crystal; space group; theory; calculated VBM–CBM gap [eV]
NiF3; R-3; HSE06; 2.45
Ba2CeAg5S6; C2/m; HSE06; 2.24
C6H8Cl2N2Pt; P2/c; HSE06; 2.93
Hf10NbAlSb4; I422; r²SCAN; 0.00